Task: estimate the HISS result for Au1 Pd2 Ta1 [I4/mmm, no. 139].
Answer: mean atomic volume 15.6 A^3/atom